DFT results

According to RPBE, H2Se adsorbed on bare Ir(111) (coverage 0.98 per nm², intact) (remark: at best metastable, as a reacted form is lower in r2SCAN+rVV10) has a shortest bond from adsorbate Se to surface Ir of 2.50 angstrom.